DFT results

Within ωB97M-V//PBE0-D3(BJ), the gas-phase reaction Zn(EtCp)2 → Zn(EtCp) + EtCp (remark: not checked against measurements) is found to have a reaction enthalpy for bond cleavage at 298 K of 245.1 kJ mol⁻¹, a Gibbs free energy of reaction at 298 K and 1 bar of 186 kJ mol⁻¹, a Gibbs free energy of reaction at 500 K and 1 bar of 142 kJ mol⁻¹ and a Gibbs free energy of reaction at 700 K and 1 bar of 98 kJ mol⁻¹.
Within HSE06 on r2SCAN geometries, an O atom (bonded to 3 In; 1.97 Å from the defect) at an O vacancy (charge +2; the missing O was bonded to 3 In and 1 Zn; nearest metals In at 2.4 Å, In at 2.6 Å, Zn at 2.8 Å, In at 3.2 Å and Zn at 3.3 Å) in amorphous InGaZnO4 of low density (5.24 g/cm³) (remark: such values missed their lab check; a learned potential made the glass; includes a lasting rearrangement of the glass) is found to have a ¹⁷O NMR quadrupolar coupling parameter C_Q of 5.42 MHz.
the reaction NH3* + I* → NH2* + HI* on Al-terminated θ-CuAl2(001) was studied in optB88-vdW//rev-vdW-DF2 (remark: the same calculation in rev-vdW-DF2 missed its lab check; the barrier may be too low, as DFT didn't follow the whole path; a lower minimum lies just before the saddle), where its barrier height from the separately adsorbed reactants equals 1.70 eV.
Within r2SCAN-D4//ωB97X-D3(BJ), gaseous MoS⁻ (sextet, anion of: molybdenum monosulfide) (remark: the quartet is spin-contaminated, so the true gap may differ much) is found to have an electronic energy gap (quartet minus sextet) of 0.69 eV.
wurtzite Al0.75Sc0.25N with 2.08% Zn and 2.08% Si on the cation sublattice (stress-free, one quasi-random Al34Sc12SiZnN48 cell, uniform polarization reversal through the layered hexagonal structure) was studied in HSE06 on r2SCAN+rVV10 geometries, where its calculated bandgap energy (at the transition state) equals 3.21 eV.
adsorbed NO on 4H-SiC(0001):H with every surface Si site bearing one H (coverage 1.02 per nm², reacted: NOH (with H from the surface, on Si)) was studied in ωB97M-V//r2SCAN+rVV10 (remark: not checked against measurements; other products may be lower), where its reaction energy for chemisorption from the gas, with reaction at the surface (negative = exothermic) equals -1.15 eV.
Within RPBE//r2SCAN+rVV10, Al(111) + 7.3 S/nm² (adsorbed on the bare surface) (0.83 nm² cell) (remark: a rebuilt layer, which a real surface needn't reach; r2SCAN+rVV10 missed its lab check on level shifts) is found to have a work function (WF) of 4.75 eV and a change in work function from the unmodified surface of 0.73 eV.
Within B2GP-PLYP-D3(BJ)//ωB97X-D3(BJ), the gas-phase dissociation InMe2(CH2SiMe3) → InMe2 + CH2SiMe3 (remark: not checked against measurements) is found to have a bond dissociation energy at 0 K of 2.78 eV.
an added Al atom in a-SiN:H (H content 20 at.%) (Fermi level at mid-gap) was studied in PBEsol on r2SCAN geometries (remark: not checked against measurements; the glass is a bond-switching model; the guest binds to a flaw of the glass in some cells), where its lowest-energy charge state equals 1 e.
a vacuum-separated HfO2 (101) slab containing 5 cation planes and constructed from the tetragonal structure (space group P42/nmc) (indexed on a 3.6 × 3.6 × 5.2 Å cell, bare) was studied in one-shot HSE06 on r2SCAN+rVV10 orbitals and geometries (remark: this method missed its lab check; it may have no barrier to the lower form; only metastable; the k-mesh can miss a band edge), where its ionization energy from the bulk VBM averaged over both surfaces equals 8.38 eV.
the reaction Co(Me-amd)2* → Co(CH3NC(CH3)NCH2)(Me-amd)* + H* on Al/Co-terminated CoAl(110) (Me-amd: N,N'-dimethylacetamidinate) was studied in harmonic transition-state theory on r2SCAN+rVV10//rev-vdW-DF2 (remark: the same calculation in rev-vdW-DF2 missed its lab check on barriers; may be bound too weakly, as this method favours another spin; the slab's lower magnetic state isn't used), where its log10 k_fwd (s⁻¹) at 200 °C equals 7.6, its log10 k_fwd (s⁻¹) at 300 °C equals 8.4, its log10 k_fwd (s⁻¹) at 400 °C equals 9.1 and its log10 of the probability of reaction per surface impingement from the gas at 300 °C equals 0.0.
A C atom (bonded to 3 H and C) of gaseous trimethyl(methylcyclopentadienyl)platinum (Pt(MeCp)Me3) (isolated molecule) was studied in r2SCAN on r2SCAN+rVV10 geometries, where its ground-state partial charge on C from Bader analysis equals 0.14 e and its Bader charge on C in the core-hole state, including the charge of the hole equals -1.11 e.
gaseous As(SH) (name: (sulfanyl)arsenic) was studied in ωB97M-V//ωB97X-D3(BJ), where its ground state multiplicity M equals 3.
Within RPBE on rescaled rev-vdW-DF2 geometries, Zn in place of one Al atom in the top plane of the Al-terminated RuAl(100) surface (remark: the same calculation in rev-vdW-DF2 missed its lab check on pure metals) is found to have a Zn_Al defect formation energy with chemical potentials from solid Zn and solid Al of 0.64 eV and an energy change on moving the impurity to this site from an equivalent site 5.8 Å below the surface of -1.07 eV.
the reaction AlI3* + ScI3* → AlI4* + ScI2* on the Al/Sc-terminated Al3Sc(111) surface was studied in rev-vdW-DF2 (remark: this method puts whole depositions too far uphill), where its ΔrE for separately adsorbed species equals 1.68 eV.
Within DFT (PBEsol), the band of the Mo-O stretch of O bonded to three Mg and Mo (mixed with the skeletal bend at Mg bonded to six O; one mode per cell) at the reacting site after the step O-H* + MoO2Cl2 → O-MoO2Cl* + HCl on hydroxylated MgO(111), with 13.1 bridging OH per nm² (0.9 nm² cell) (remark: such values missed their lab check in r2SCAN+rVV10; the product may have lower forms) is found to have a harmonic vibrational wavenumber ν̃ of 746 1/cm.
Within r2SCAN+rVV10, Cl2 on clean TiN(100) (coverage 0.86 per nm², reacted: split into 2 × Cl (on Ti), 1 Cl-Cl bond opened) is found to have a shortest bond from adsorbate Cl to surface Ti of 2.31 Å.
free-standing h-BN monolayer with one B vacancy, the 3 atoms bordering it swapped for O, plus one Au adatom (where it lands, in a periodic sheet of 71 atoms) was studied in HSE06+rVV10 on r2SCAN+rVV10 geometries, where its energy of the highest occupied state referenced to the atom-side vacuum level equals -5.33 eV and its lowest unoccupied molecular orbital (LUMO) energy with respect to the vacuum on the atom's side of the sheet equals -3.47 eV.
Within r2SCAN on r2SCAN+rVV10 geometries, a Si atom (in I2Si; bonded to 2 I, and to Si of the surface) of reacted SiI4 (split into I2Si (on Si) and 2 × I (on Si)) on bare Si(100), with buckled dimers (p(2×2)) (coverage 0.85 per nm²) (remark: other products may be lower) is found to have a ground-state partial charge on Si from Bader analysis of 0.48 e, a Bader charge on Si in the core-hole state, including the charge of the hole of -0.01 e and a change in adsorbate Bader electron population from the ground state to the core-hole state (overestimates electron transfer) of 0.82.
Within RPBE//rev-vdW-DF2, MoI2 adsorbed on Mo(110) with an O precoverage of 6.2 nm⁻² (1.12 nm² cell) (remark: the same calculation in rev-vdW-DF2 missed its lab check on clean surfaces; the layer rearranges into a higher form than its reference, and a lower one may exist) is found to have a formation energy E_f with respect to solid molybdenum and gaseous HI and H2 of -1.63 eV.
O on N's site in a stack of monoclinic HfO2(010) between TiN(001) electrodes (in the electrode's outer plane at interface 1, at a site bonded to 5 Ti, 9.4×10¹³ per cm²) was studied in hybrid DFT (HSE06) (remark: one site in one model; only its sign was checked against measurements), where its electron barrier shift (positive for an increase in effective work function) equals -0.07 eV.
AlCl3 adsorption on the bare tetragonal-phase SrTiO3(001) slab, SrO termination (coverage 0.83 per nm², intact) was studied in r2SCAN+rVV10 (remark: not checked against measurements; the real surface's reconstruction is left out; counts from the monomer, though the vapour can be largely dimers), where its adsorption energy (negative if bound) equals -4.50 eV.
vacancy-compensated Sb-doped Pca2₁ HfO2, Sb on 18.8% of cation sites and vacancies on 4.69% of O sites (stress-free, one quasi-random Hf26Sb6O61 cell, single domain, axis 1 the long one and 3 along the polarization as counted from fluorite) was studied in DFT (LDA) (remark: not checked against measurements), where its elastic stiffness coefficient c11 (Voigt notation) equals 315 GPa, its elastic stiffness coefficient c22 (Voigt notation) equals 316 GPa, its elastic stiffness coefficient c33 (Voigt notation) equals 323 GPa, its elastic stiffness coefficient c23 (Voigt notation) equals 117 GPa, its elastic stiffness coefficient c13 (Voigt notation) equals 100 GPa and its elastic stiffness coefficient c12 (Voigt notation) equals 123 GPa.
vacancy-compensated Sr-doped Pca2₁ ZrO2, Sr on 3.12% of cation sites and vacancies on 1.56% of O sites ((001) film at -1% biaxial strain, one quasi-random Zr31SrO63 cell) was studied in r2SCAN+rVV10, where its effective coordination of Sr atoms equals 6.3, its mean bond length around Sr equals 2.436 Å, its effective coordination of Zr atoms equals 6.7, its mean bond length around Zr equals 2.136 Å, its effective coordination of O atoms equals 3.4 and its mean bond length around O equals 2.136 Å.